Simulation summary

AgScSnSe3 (#62)
functional: r²SCAN+rVV10
hole eff. mass (c direction): 0.85 m_0
hole effective mass along [100]: 0.86 m_0
effective mass of holes in the b direction: 2.1 m_0

Ca4Pd3Cu (#25)
functional: r2SCAN
Pd–Cu nearest-neighbor distance: 2.56 Å
nearest-neighbour Pd–Pd distance: 2.76 Å
Ca–Pd nearest-neighbor distance: 2.99 Å

SrMg7Al5 (#44)
functional: r2SCAN
heat of formation: -0.08 eV per atom

Fe2GaAl (#139)
functional: r2SCAN
electric field gradient (EFG) V_zz at aluminum nuclei: 0.75 ×10²¹ V/m²
Al-site field-gradient asymmetry parameter: 0.00
modulus of the aluminum nuclear quadrupole coupling e²Qq/h: 2.67 MHz
highest-frequency Al NQR line: 0.800 MHz

SrMnRhO6 (#149)
functional: r2SCAN
electric field gradient (EFG) V_zz at strontium nuclei: -4.42 ×10²¹ V/m²
Sr-site field-gradient asymmetry parameter: 0.00
modulus of the strontium nuclear quadrupole coupling e²Qq/h: 32.6 MHz
highest-frequency Sr NQR line: 5.43 MHz
electric field gradient (EFG) V_zz at manganese nuclei: 1.01 ×10²¹ V/m²
Mn-site field-gradient asymmetry parameter: 0.00

La3Pd4Ag2 (#12)
functional: r2SCAN
elastic tensor component C46: 2.2 GPa

Ti4CN3 (R-3m)
functional: r2SCAN
unscreened Drude plasma energy: 6.32 eV
lowest of the three principal unscreened plasma energies: 5.56 eV
lowest volume plasmon energy E_p: 12.52 eV
plasmonic FOM (−Re ε/Im ε) at 633 nm: 0.65
solar absorptivity of the opaque material: 36 %
VLT (10 nm film): 61 %

Tl2ScInO6 (#146)
functional: r2SCAN
average volume per atom: 13.2 Å^3/atom